DFT results

## Cu(111) [Fm-3m] with a ZrGe2(010) [Cmcm] overlayer, coincidence cell 4
r2SCAN+rVV10 results
work of separation: 2.83 J/m²
shortest distance across: 2.30 Å
contact potential: -0.533 eV

## SrAs2O6 [P-31m]
r2SCAN+rVV10 results
formation energy: -2.00 eV per atom